HSE06 hybrid DFT run on cubic tin ditelluride (SnTe₂) [No. 205], antimony substituting for tellurium, 1/16 substitution (remark: doubtful: the average over energy may be far from the value at the Fermi level itself, and can even change the other way) finished: density of states within about 0.4 eV of the Fermi level = 0.177 states/eV per atom
r2SCAN meta-GGA run on cubic Mn₂AuS₄ [No. 227] finished: density of states within about 0.4 eV of the Fermi level = 0.389 states/eV per atom, spin polarisation near the Fermi level = 91.53 %, largest spin moment on one atom = 3.702 μB
r2SCAN meta-GGA run on YScCu2Ga2 [P-3m1], Ti substituting for Sc, 1 in 6 finished: density of states within about 0.4 eV of the Fermi level = 0.500 states/eV per atom
optB88-vdW run on tetragonal Mg₃Y₄Ga [No. 123], silver substituting for magnesium (next to 6 Mg and 8 Y), 1/12 substitution finished: density of states within about 0.4 eV of the Fermi level = 0.912 states/eV per atom
r2SCAN meta-GGA run on hexagonal Ru₂B₃ [No. 194], iron substituting for ruthenium, 1/16 substitution finished: density of states within about 0.4 eV of the Fermi level = 0.213 states/eV per atom
r2SCAN meta-GGA run on tetragonal ScRh₂CoB [No. 123] finished: density of states within about 0.4 eV of the Fermi level = 0.294 states/eV per atom, spin polarisation near the Fermi level = -65.99 %, largest spin moment on one atom = 1.197 μB
DFT (PBEsol) run on tetragonal Sc₄Co₃Ga [No. 123] finished: density of states within about 0.4 eV of the Fermi level = 0.568 states/eV per atom, spin polarisation near the Fermi level = 8.47 %, largest spin moment on one atom = 0.366 μB
r2SCAN meta-GGA run on tetragonal La₂Pd₃InSn₄ [No. 115], neutral tin vacancy (site 2 of 3), supercell size: 30 atoms finished: density of states within about 0.4 eV of the Fermi level = 0.429 states/eV per atom